Relaxed structures from a DFT study of the etch step (*Ge)(*Si)(*SiCl)SiCl + Cl(g) → (*Ge)(*SiCl)SiCl2 + *Si• (Cl• breaking the Si-Si back bond; Ge in place of one of the site's Si neighbours) on Si(100)-(2×1), with one Cl on each dimer atom

They can include metastable forms and reference structures, such as a clean host or a free molecule. Learned potentials proposed many of the starting structures, and made any amorphous part.

A slab (Cl9GeH16Si55, net moment 1 μB), relaxed in r2SCAN+rVV10 with the first 32 atoms held:
81
Lattice="10.8715 0 0 0 10.8715 0 0 0 25" pbc="T T F"
H 0.805 0.805 6.004
H 6.24 0.804 6
H 1.913 1.913 6.004
H 7.35 1.914 6
H 3.523 3.523 6.004
H 8.958 3.522 6
H 4.63 4.63 6.004
H 10.068 4.632 6
H 0.804 6.24 6
H 6.241 6.241 6.004
H 1.914 7.35 6
H 7.348 7.348 6.004
H 3.522 8.958 6
H 8.959 8.959 6.004
H 4.632 10.068 6
H 10.066 10.066 6.004
Si 0 0 6.927
Si 5.436 0 6.927
Si 2.718 2.718 6.927
Si 8.154 2.718 6.927
Si 0 5.436 6.927
Si 5.436 5.436 6.927
Si 2.718 8.154 6.927
Si 8.154 8.154 6.927
Si 4.077 1.359 8.286
Si 9.513 1.359 8.286
Si 1.359 4.077 8.286
Si 6.795 4.077 8.286
Si 4.077 6.795 8.286
Si 9.513 6.795 8.286
Si 1.359 9.513 8.286
Si 6.795 9.513 8.286
Si 8.134 0.018 9.64
Si 5.459 2.701 9.648
Si 10.855 2.737 9.64
Si 8.168 5.415 9.647
Si 2.696 5.46 9.639
Si 0.031 8.132 9.643
Si 5.409 8.176 9.638
Si 2.742 10.839 9.644
Si 1.36 1.348 10.917
Si 4.061 4.087 10.936
Si 6.781 6.812 10.937
Si 9.523 9.515 10.918
Si 6.787 1.347 11.072
Si 9.522 4.086 11.066
Si 1.381 6.802 11.079
Si 4.072 9.489 11.085
Si 2.724 2.694 12.236
Si 5.457 5.413 12.245
Si 8.164 8.163 12.24
Si 0.013 10.861 12.249
Si 8.161 2.714 12.434
Si 0.007 5.461 12.451
Si 2.731 8.137 12.514
Si 5.428 10.846 12.469
Si 9.568 1.295 13.689
Si 4.005 1.394 13.713
Ge 1.426 4.021 13.743
Si 6.748 4.126 13.702
Si 9.469 6.873 13.707
Si 6.861 9.435 13.718
Si 1.291 9.578 13.772
Si 3.891 6.988 14.309
Si 0.457 2.204 14.939
Si 4.997 3.15 14.912
Si 7.714 5.888 14.907
Si 8.634 10.399 14.912
Si 2.192 0.538 14.961
Si 3.28 4.811 15.036
Si 6.07 7.628 15.01
Si 10.323 8.684 14.954
Cl 2.858 8.004 15.873
Cl 8.166 0.09 16.831
Cl 5.581 2.613 16.808
Cl 8.245 5.311 16.807
Cl 2.666 0.253 16.943
Cl 10.778 2.672 16.861
Cl 10.603 8.225 16.939
Cl 2.781 4.881 17.033
Cl 5.989 8.133 17.007

A slab (Cl9GeH16Si55, net moment 1 μB), relaxed in r2SCAN+rVV10 with the first 32 atoms held:
81
Lattice="10.8715 0 0 0 10.8715 0 0 0 25" pbc="T T F"
H 0.805 0.805 6.004
H 6.24 0.804 6
H 1.913 1.913 6.004
H 7.35 1.914 6
H 3.523 3.523 6.004
H 8.958 3.522 6
H 4.63 4.63 6.004
H 10.068 4.632 6
H 0.804 6.24 6
H 6.241 6.241 6.004
H 1.914 7.35 6
H 7.348 7.348 6.004
H 3.522 8.958 6
H 8.959 8.959 6.004
H 4.632 10.068 6
H 10.066 10.066 6.004
Si 0 0 6.927
Si 5.436 0 6.927
Si 2.718 2.718 6.927
Si 8.154 2.718 6.927
Si 0 5.436 6.927
Si 5.436 5.436 6.927
Si 2.718 8.154 6.927
Si 8.154 8.154 6.927
Si 4.077 1.359 8.286
Si 9.513 1.359 8.286
Si 1.359 4.077 8.286
Si 6.795 4.077 8.286
Si 4.077 6.795 8.286
Si 9.513 6.795 8.286
Si 1.359 9.513 8.286
Si 6.795 9.513 8.286
Si 8.132 0.022 9.644
Si 5.459 2.696 9.644
Si 10.852 2.739 9.644
Si 8.172 5.415 9.643
Si 2.697 5.456 9.644
Si 0.021 8.135 9.642
Si 5.413 8.176 9.645
Si 2.74 10.848 9.645
Si 1.359 1.358 10.924
Si 4.078 4.075 10.924
Si 6.791 6.794 10.924
Si 9.513 9.515 10.922
Si 6.795 1.358 11.08
Si 9.509 4.075 11.073
Si 1.36 6.797 11.073
Si 4.077 9.512 11.081
Si 0.002 0 12.248
Si 2.729 2.708 12.243
Si 8.149 8.159 12.241
Si 5.435 5.432 12.251
Si 5.435 0.001 12.484
Si 8.158 2.716 12.481
Si 10.854 5.454 12.461
Si 2.718 8.149 12.481
Si 9.575 1.283 13.733
Si 4.01 1.424 13.735
Si 6.735 4.141 13.728
Si 4.15 6.731 13.733
Si 9.441 6.869 13.718
Si 6.859 9.445 13.726
Si 1.293 9.575 13.725
Ge 1.407 4.018 13.755
Si 7.657 5.938 14.941
Si 5.948 7.649 14.95
Si 10.37 8.652 14.946
Si 8.656 10.357 14.948
Si 2.222 0.485 14.959
Si 0.494 2.174 14.98
Si 4.949 3.215 14.955
Si 3.254 4.939 14.978
Cl 0.004 2.663 16.912
Cl 5.454 2.701 16.879
Cl 2.724 5.39 16.913
Cl 8.168 5.436 16.867
Cl 0.015 8.14 16.861
Cl 5.448 8.127 16.877
Cl 2.732 10.826 16.872
Cl 8.156 10.853 16.878
Cl 2.75 7.605 18.999

A slab (Cl9GeH16Si55, net moment 1 μB), relaxed in r2SCAN+rVV10 with the first 32 atoms held:
81
Lattice="10.8715 0 0 0 10.8715 0 0 0 25" pbc="T T F"
H 0.805 0.805 6.004
H 6.24 0.804 6
H 1.913 1.913 6.004
H 7.35 1.914 6
H 3.523 3.523 6.004
H 8.958 3.522 6
H 4.63 4.63 6.004
H 10.068 4.632 6
H 0.804 6.24 6
H 6.241 6.241 6.004
H 1.914 7.35 6
H 7.348 7.348 6.004
H 3.522 8.958 6
H 8.959 8.959 6.004
H 4.632 10.068 6
H 10.066 10.066 6.004
Si 0 0 6.927
Si 5.436 0 6.927
Si 2.718 2.718 6.927
Si 8.154 2.718 6.927
Si 0 5.436 6.927
Si 5.436 5.436 6.927
Si 2.718 8.154 6.927
Si 8.154 8.154 6.927
Si 4.077 1.359 8.286
Si 9.513 1.359 8.286
Si 1.359 4.077 8.286
Si 6.795 4.077 8.286
Si 4.077 6.795 8.286
Si 9.513 6.795 8.286
Si 1.359 9.513 8.286
Si 6.795 9.513 8.286
Si 8.126 0.024 9.643
Si 5.448 2.699 9.642
Si 10.857 2.737 9.648
Si 8.188 5.408 9.643
Si 2.696 5.454 9.646
Si 0.025 8.122 9.636
Si 5.412 8.18 9.641
Si 2.733 10.861 9.643
Si 1.362 1.366 10.943
Si 4.061 4.065 10.933
Si 6.798 6.792 10.903
Si 9.511 9.5 10.9
Si 6.78 1.364 11.076
Si 9.534 4.078 11.089
Si 1.363 6.794 11.081
Si 4.075 9.528 11.071
Si 5.433 5.433 12.221
Si 8.151 8.149 12.225
Si 10.865 10.847 12.224
Si 2.72 2.715 12.292
Si 5.417 0.015 12.489
Si 8.149 2.72 12.459
Si 0.014 5.45 12.502
Si 2.716 8.168 12.464
Si 9.536 1.245 13.677
Si 6.744 4.174 13.696
Si 4.19 6.777 13.653
Si 9.445 6.87 13.716
Si 6.852 9.442 13.693
Si 1.291 9.58 13.724
Si 3.997 1.432 13.785
Ge 1.416 3.998 13.847
Si 7.652 5.96 14.931
Si 5.95 7.662 14.924
Si 10.362 8.658 14.926
Si 8.64 10.336 14.921
Si 2.179 0.486 14.99
Si 0.385 2.136 14.966
Si 5.062 3.188 14.985
Si 3.086 4.482 15.534
Cl 2.836 6.357 16.389
Cl 5.935 2.473 16.709
Cl 10.382 2.619 16.769
Cl 8.11 5.493 16.88
Cl 5.562 8.243 16.858
Cl 10.772 8.182 16.886
Cl 2.688 10.685 16.869
Cl 8.191 10.727 16.887
Cl 2.66 3.304 17.197

A slab (Cl9GeH16Si55, net moment 1 μB), relaxed in r2SCAN+rVV10 with the first 32 atoms held:
81
Lattice="10.8715 0 0 0 10.8715 0 0 0 25" pbc="T T F"
H 0.805 0.805 6.004
H 6.24 0.804 6
H 1.913 1.913 6.004
H 7.35 1.914 6
H 3.523 3.523 6.004
H 8.958 3.522 6
H 4.63 4.63 6.004
H 10.068 4.632 6
H 0.804 6.24 6
H 6.241 6.241 6.004
H 7.348 7.348 6.004
H 1.914 7.35 6
H 3.522 8.958 6
H 8.959 8.959 6.004
H 4.632 10.068 6
H 10.066 10.066 6.004
Si 0 0 6.927
Si 5.436 0 6.927
Si 2.718 2.718 6.927
Si 8.154 2.718 6.927
Si 0 5.436 6.927
Si 5.436 5.436 6.927
Si 2.718 8.154 6.927
Si 8.154 8.154 6.927
Si 4.077 1.359 8.286
Si 9.513 1.359 8.286
Si 1.359 4.077 8.286
Si 6.795 4.077 8.286
Si 4.077 6.795 8.286
Si 9.513 6.795 8.286
Si 1.359 9.513 8.286
Si 6.795 9.513 8.286
Si 8.126 0.024 9.643
Si 5.449 2.7 9.642
Si 10.858 2.737 9.648
Si 8.189 5.408 9.644
Si 2.696 5.454 9.646
Si 0.026 8.122 9.635
Si 5.413 8.179 9.64
Si 2.734 10.863 9.642
Si 1.363 1.367 10.943
Si 4.061 4.065 10.934
Si 6.797 6.791 10.904
Si 9.511 9.499 10.898
Si 6.78 1.365 11.076
Si 9.536 4.077 11.092
Si 1.364 6.793 11.081
Si 4.077 9.53 11.067
Si 5.43 5.433 12.223
Si 8.153 8.148 12.224
Si 10.863 10.848 12.221
Si 2.722 2.714 12.293
Si 5.419 0.013 12.487
Si 8.148 2.721 12.461
Si 0.017 5.448 12.506
Si 2.716 8.174 12.456
Si 4.195 6.794 13.644
Si 9.536 1.243 13.676
Si 6.74 4.173 13.699
Si 9.444 6.867 13.716
Si 6.859 9.445 13.691
Si 1.29 9.58 13.718
Si 3.998 1.426 13.783
Ge 1.42 3.994 13.852
Si 7.648 5.96 14.931
Si 5.952 7.67 14.922
Si 10.365 8.653 14.922
Si 8.647 10.334 14.923
Si 2.177 0.481 14.988
Si 0.383 2.133 14.963
Si 5.063 3.176 14.988
Si 3.085 4.448 15.557
Cl 2.87 6.325 16.408
Cl 5.944 2.455 16.706
Cl 10.377 2.626 16.762
Cl 8.101 5.497 16.883
Cl 10.788 8.166 16.877
Cl 5.564 8.258 16.854
Cl 2.685 10.67 16.863
Cl 8.205 10.72 16.891
Cl 2.657 3.27 17.215

A slab (Cl9GeH16Si55, net moment 1 μB), relaxed in r2SCAN+rVV10 with the first 32 atoms held:
81
Lattice="10.8715 0 0 0 10.8715 0 0 0 27.5" pbc="T T F"
H 0.805 0.805 6.004
H 6.24 0.804 6
H 1.913 1.913 6.004
H 7.35 1.914 6
H 3.523 3.523 6.004
H 8.958 3.522 6
H 4.63 4.63 6.004
H 10.068 4.632 6
H 0.804 6.24 6
H 6.241 6.241 6.004
H 1.914 7.35 6
H 7.348 7.348 6.004
H 3.522 8.958 6
H 8.959 8.959 6.004
H 4.632 10.068 6
H 10.066 10.066 6.004
Si 0 0 6.927
Si 5.436 0 6.927
Si 2.718 2.718 6.927
Si 8.154 2.718 6.927
Si 0 5.436 6.927
Si 5.436 5.436 6.927
Si 2.718 8.154 6.927
Si 8.154 8.154 6.927
Si 4.077 1.359 8.286
Si 9.513 1.359 8.286
Si 1.359 4.077 8.286
Si 6.795 4.077 8.286
Si 4.077 6.795 8.286
Si 9.513 6.795 8.286
Si 1.359 9.513 8.286
Si 6.795 9.513 8.286
Si 8.134 0.018 9.64
Si 5.459 2.701 9.648
Si 10.855 2.737 9.64
Si 8.168 5.415 9.647
Si 2.696 5.46 9.639
Si 0.031 8.132 9.643
Si 5.409 8.176 9.638
Si 2.742 10.839 9.644
Si 1.36 1.348 10.917
Si 4.062 4.087 10.936
Si 6.781 6.812 10.937
Si 9.523 9.515 10.918
Si 6.787 1.347 11.072
Si 9.522 4.086 11.066
Si 1.381 6.803 11.079
Si 4.072 9.49 11.085
Si 2.724 2.694 12.236
Si 5.457 5.413 12.245
Si 8.164 8.163 12.24
Si 0.013 10.861 12.249
Si 8.161 2.714 12.434
Si 0.007 5.461 12.451
Si 2.731 8.138 12.514
Si 5.428 10.846 12.469
Si 9.568 1.295 13.689
Si 4.005 1.394 13.713
Ge 1.426 4.022 13.743
Si 6.748 4.126 13.702
Si 9.469 6.873 13.707
Si 6.861 9.435 13.718
Si 1.291 9.578 13.772
Si 3.891 6.988 14.309
Si 0.457 2.204 14.939
Si 4.997 3.15 14.912
Si 7.714 5.888 14.907
Si 8.634 10.399 14.912
Si 2.192 0.538 14.961
Si 3.28 4.811 15.036
Si 6.07 7.628 15.01
Si 10.323 8.684 14.954
Cl 2.858 8.004 15.873
Cl 8.166 0.09 16.831
Cl 5.581 2.613 16.808
Cl 8.245 5.311 16.807
Cl 2.666 0.253 16.943
Cl 10.778 2.672 16.861
Cl 10.603 8.225 16.939
Cl 2.781 4.882 17.033
Cl 5.989 8.133 17.007

A slab (Cl9GeH16Si55, net moment 1 μB), relaxed in r2SCAN+rVV10 with the first 32 atoms held:
81
Lattice="10.8715 0 0 0 10.8715 0 0 0 27.5" pbc="T T F"
H 0.805 0.805 6.004
H 6.24 0.804 6
H 1.913 1.913 6.004
H 7.35 1.914 6
H 3.523 3.523 6.004
H 8.958 3.522 6
H 4.63 4.63 6.004
H 10.068 4.632 6
H 0.804 6.24 6
H 6.241 6.241 6.004
H 1.914 7.35 6
H 7.348 7.348 6.004
H 3.522 8.958 6
H 8.959 8.959 6.004
H 4.632 10.068 6
H 10.066 10.066 6.004
Si 0 0 6.927
Si 5.436 0 6.927
Si 2.718 2.718 6.927
Si 8.154 2.718 6.927
Si 0 5.436 6.927
Si 5.436 5.436 6.927
Si 2.718 8.154 6.927
Si 8.154 8.154 6.927
Si 4.077 1.359 8.286
Si 9.513 1.359 8.286
Si 1.359 4.077 8.286
Si 6.795 4.077 8.286
Si 4.077 6.795 8.286
Si 9.513 6.795 8.286
Si 1.359 9.513 8.286
Si 6.795 9.513 8.286
Si 8.132 0.022 9.644
Si 5.459 2.696 9.644
Si 10.852 2.739 9.644
Si 8.172 5.415 9.643
Si 2.697 5.456 9.644
Si 0.021 8.135 9.642
Si 5.413 8.176 9.645
Si 2.74 10.848 9.645
Si 1.359 1.358 10.924
Si 4.078 4.075 10.924
Si 6.791 6.794 10.924
Si 9.513 9.515 10.922
Si 6.795 1.358 11.08
Si 9.509 4.075 11.073
Si 1.36 6.797 11.073
Si 4.077 9.512 11.081
Si 0.002 0 12.248
Si 2.729 2.708 12.243
Si 8.149 8.159 12.241
Si 5.435 5.432 12.251
Si 5.435 0.001 12.484
Si 8.158 2.716 12.481
Si 10.854 5.454 12.461
Si 2.718 8.149 12.481
Si 9.575 1.283 13.733
Si 4.01 1.424 13.735
Si 6.735 4.141 13.728
Si 4.15 6.731 13.733
Si 9.441 6.869 13.718
Si 6.859 9.445 13.726
Si 1.293 9.575 13.725
Ge 1.407 4.018 13.755
Si 7.657 5.938 14.941
Si 5.948 7.649 14.95
Si 10.37 8.652 14.946
Si 8.656 10.357 14.948
Si 2.222 0.485 14.959
Si 0.494 2.175 14.98
Si 4.949 3.215 14.955
Si 3.254 4.939 14.978
Cl 0.004 2.663 16.912
Cl 5.454 2.701 16.879
Cl 2.724 5.391 16.913
Cl 8.168 5.436 16.867
Cl 0.016 8.14 16.861
Cl 5.448 8.127 16.877
Cl 2.732 10.826 16.872
Cl 8.156 10.853 16.878
Cl 2.747 7.607 19

A slab (Cl9GeH16Si55, net moment 1 μB), relaxed in r2SCAN+rVV10 with the first 32 atoms held:
81
Lattice="10.8715 0 0 0 10.8715 0 0 0 27.5" pbc="T T F"
H 0.805 0.805 6.004
H 6.24 0.804 6
H 1.913 1.913 6.004
H 7.35 1.914 6
H 3.523 3.523 6.004
H 8.958 3.522 6
H 4.63 4.63 6.004
H 10.068 4.632 6
H 0.804 6.24 6
H 6.241 6.241 6.004
H 1.914 7.35 6
H 7.348 7.348 6.004
H 3.522 8.958 6
H 8.959 8.959 6.004
H 4.632 10.068 6
H 10.066 10.066 6.004
Si 0 0 6.927
Si 5.436 0 6.927
Si 2.718 2.718 6.927
Si 8.154 2.718 6.927
Si 0 5.436 6.927
Si 5.436 5.436 6.927
Si 2.718 8.154 6.927
Si 8.154 8.154 6.927
Si 4.077 1.359 8.286
Si 9.513 1.359 8.286
Si 1.359 4.077 8.286
Si 6.795 4.077 8.286
Si 4.077 6.795 8.286
Si 9.513 6.795 8.286
Si 1.359 9.513 8.286
Si 6.795 9.513 8.286
Si 8.126 0.024 9.643
Si 5.448 2.699 9.642
Si 10.857 2.737 9.648
Si 8.188 5.408 9.643
Si 2.696 5.454 9.646
Si 0.025 8.122 9.636
Si 5.412 8.18 9.641
Si 2.733 10.861 9.643
Si 1.362 1.366 10.943
Si 4.061 4.065 10.933
Si 6.798 6.792 10.903
Si 9.511 9.5 10.9
Si 6.78 1.364 11.076
Si 9.534 4.078 11.089
Si 1.363 6.794 11.081
Si 4.075 9.528 11.071
Si 5.433 5.433 12.221
Si 8.151 8.149 12.225
Si 10.865 10.847 12.224
Si 2.72 2.715 12.292
Si 5.417 0.015 12.489
Si 8.149 2.72 12.459
Si 0.013 5.45 12.502
Si 2.716 8.168 12.464
Si 9.536 1.244 13.677
Si 6.744 4.174 13.696
Si 4.19 6.777 13.653
Si 9.445 6.87 13.716
Si 6.852 9.442 13.693
Si 1.291 9.58 13.723
Si 3.997 1.432 13.785
Ge 1.416 3.997 13.847
Si 7.652 5.96 14.931
Si 5.949 7.662 14.924
Si 10.362 8.658 14.926
Si 8.64 10.336 14.921
Si 2.179 0.486 14.99
Si 0.384 2.136 14.966
Si 5.062 3.188 14.986
Si 3.086 4.482 15.534
Cl 2.836 6.356 16.389
Cl 5.935 2.473 16.709
Cl 10.382 2.619 16.769
Cl 8.11 5.493 16.88
Cl 5.562 8.243 16.858
Cl 10.772 8.182 16.886
Cl 2.688 10.685 16.869
Cl 8.191 10.727 16.887
Cl 2.66 3.304 17.197

A slab (Cl9GeH16Si55, net moment 1 μB), relaxed in r2SCAN+rVV10 with the first 32 atoms held:
81
Lattice="10.8715 0 0 0 10.8715 0 0 0 27.5" pbc="T T F"
H 0.805 0.805 6.004
H 6.24 0.804 6
H 1.913 1.913 6.004
H 7.35 1.914 6
H 3.523 3.523 6.004
H 8.958 3.522 6
H 4.63 4.63 6.004
H 10.068 4.632 6
H 0.804 6.24 6
H 6.241 6.241 6.004
H 1.914 7.35 6
H 7.348 7.348 6.004
H 3.522 8.958 6
H 8.959 8.959 6.004
H 4.632 10.068 6
H 10.066 10.066 6.004
Si 0 0 6.927
Si 5.436 0 6.927
Si 2.718 2.718 6.927
Si 8.154 2.718 6.927
Si 0 5.436 6.927
Si 5.436 5.436 6.927
Si 2.718 8.154 6.927
Si 8.154 8.154 6.927
Si 4.077 1.359 8.286
Si 9.513 1.359 8.286
Si 1.359 4.077 8.286
Si 6.795 4.077 8.286
Si 4.077 6.795 8.286
Si 9.513 6.795 8.286
Si 1.359 9.513 8.286
Si 6.795 9.513 8.286
Si 8.126 0.024 9.643
Si 5.448 2.699 9.642
Si 10.857 2.737 9.648
Si 8.188 5.408 9.643
Si 2.696 5.454 9.646
Si 0.025 8.122 9.636
Si 5.412 8.18 9.641
Si 2.733 10.861 9.643
Si 1.362 1.366 10.944
Si 4.061 4.065 10.933
Si 6.798 6.792 10.903
Si 9.511 9.5 10.9
Si 6.78 1.364 11.076
Si 9.534 4.078 11.089
Si 1.363 6.794 11.081
Si 4.075 9.528 11.071
Si 5.433 5.433 12.222
Si 8.151 8.149 12.225
Si 10.865 10.847 12.224
Si 2.72 2.715 12.292
Si 5.417 0.014 12.489
Si 8.149 2.72 12.459
Si 0.014 5.45 12.502
Si 2.716 8.168 12.464
Si 9.536 1.244 13.677
Si 6.744 4.174 13.696
Si 4.19 6.778 13.653
Si 9.445 6.87 13.716
Si 6.852 9.442 13.693
Si 1.291 9.58 13.723
Si 3.997 1.432 13.785
Ge 1.416 3.997 13.847
Si 7.651 5.96 14.931
Si 5.95 7.663 14.924
Si 10.362 8.657 14.926
Si 8.64 10.336 14.922
Si 2.178 0.485 14.99
Si 0.384 2.136 14.966
Si 5.062 3.187 14.986
Si 3.086 4.48 15.535
Cl 2.838 6.355 16.39
Cl 5.935 2.472 16.708
Cl 10.381 2.619 16.768
Cl 8.109 5.493 16.881
Cl 5.562 8.244 16.858
Cl 10.773 8.181 16.886
Cl 2.687 10.684 16.868
Cl 8.192 10.727 16.888
Cl 2.66 3.302 17.198
